{"compound": "YAlGeO5", "space_group": "Pbam", "system": "element: O", "method": "r²SCAN, initial state alone", "mean initial-state estimate of the O 1s binding energy [eV]": 526.20, "range of the initial-state estimates of O 1s over the sites [eV]": 0.86}
{"compound": "full-Heusler GaMnCo2", "method": "r2SCAN", "energy of the cheapest swap of two unlike atoms [eV]": -0.15}
{"compound": "CdIr2O6", "space_group": "P-31m", "method": "r2SCAN", "bulk modulus [GPa]": 127}
{"compound": "BaTi2As2O", "space_group": "P4/mmm", "system": "(113) surface", "method": "LDA", "work function [eV]": 3.73}
{"compound": "Al8Ni4Li", "space_group": "I4/mmm, No. 139", "method": "r²SCAN+rVV10", "formation energy [eV/atom]": -0.47}
{"compound": "PrNaTe2(100)", "space_group": "Fd-3m, No. 227", "method": "r²SCAN+rVV10", "surface energy [J/m2]": 0.43}
{"compound": "Ga15La16SbO48", "space_group": "R-3, No. 148", "method": "HSE06", "magnetic moment [μB/atom]": 0.00}
{"compound": "lithium tetracyanoborate", "space_group": "P-43m, No. 215", "method": "HSE06", "calculated band gap [eV]": 8.01}
{"compound": "Ca2GaSnN", "space_group": "P21/m", "method": "r2SCAN", "volume [Å³/atom]": 22.4}
{"compound": "Bi8CoIn7O24", "space_group": "P1", "system": "no spin", "method": "r²SCANh", "formation energy [eV/atom]": -1.46}
{"compound": "UCl4F", "space_group": "I4/m, No. 87", "method": "r²SCAN+rVV10", "volume [Å³/atom]": 27.4}
{"compound": "Zr7N8", "space_group": "P-1, No. 2", "method": "r²SCAN+rVV10", "calculated band gap [eV]": 0.00}
{"compound": "Ge2Te3", "space_group": "P-31c", "method": "r2SCAN", "formation energy [eV/atom]": -0.05}
{"compound": "RhY2Si2", "space_group": "C2/m, No. 12", "method": "r²SCAN+rVV10", "bulk modulus [GPa]": 113}
{"compound": "Ca4Ti3O10", "space_group": "Pbca", "method": "r²SCAN+rVV10", "bulk modulus [GPa]": 172}
{"compound": "TaAgN2", "space_group": "I-42d, No. 122", "method": "r2SCAN", "bulk modulus [GPa]": 120}
{"compound": "YTa2N4", "space_group": "Pnma", "system": "(001) surface", "method": "r2SCAN", "surface energy [J/m2]": 1.55}
{"compound": "Pt5VTi2", "space_group": "Ibam, No. 72", "method": "r2SCAN", "calculated band gap [eV]": 0.00}
{"compound": "orthorhombic molybdenum nickel boride(011)", "system": "spin polarization neglected", "method": "r2SCAN", "surface energy [J/m2]": 3.46}
{"compound": "1T-titanium disulfide", "system": "Mg_i center", "method": "a hydrogen-like model (on r²SCAN+rVV10's band mass)", "remark": "a hydrogen-like estimate", "defect's donor level, below the conduction-band bottom [eV]": 0.00, "defect's deepest level, from the nearer band edge [eV]": 0.01}
{"compound": "Ga2RuNi(111)", "space_group": "P4/mmm, No. 123", "method": "RPBE", "remark": "on (111), next to Ru", "barrier to splitting adsorbed H2S in RPBE [eV]": 0.37, "transition-state energy for splitting H2S in RPBE [eV]": -0.091}
{"compound": "sphalerite (zinc sulfide)", "measured": "band gap = 3.6 eV (β, 0 K)", "method": "DD-r²SCANH with spin-orbit coupling", "calculated band gap [eV]": 3.97}
{"compound": "Cu2PdSe", "space_group": "Cmcm, No. 63", "method": "r2SCAN", "formation energy [eV/atom]": -0.07}
{"compound": "Hg3SbO7B", "space_group": "Pna21, No. 33", "method": "r2SCAN", "calculated band gap [eV]": 0.91}